{"formula": "amorphous-phase Al2O3 with a clean, unfunctionalized surface", "case": "etch step *AlF + HF(g) → *AlF-F + H (on 1 O) (HF splitting its H-F bond; once the site has reacted with 1 HF), at a site with one Al that starts bonded to F at 1.66, O at 1.71, O at 1.79 and O at 1.83 Å, 1.11 nm² cell", "xc": "r²SCAN+rVV10", "remark": "one patch of a glass that a learned potential made", "product Al-F bond length (new bond) [Å]": 1.75}